Simulation summary

When ScCuAuAl [No. 216] is calculated with r²SCAN, the electrons per atom (filled shells, Sc 3d) is 2.0, the band centre from the Fermi level (filled shells, Sc 3d) is -2.46 eV, the electrons per atom (filled shells, Cu 3d) is 9.7, the band centre from the Fermi level (filled shells, Cu 3d) is -3.18 eV, the electrons per atom (filled shells, Au 5d) is 9.5 and the band centre from the Fermi level (filled shells, Au 5d) is -5.62 eV.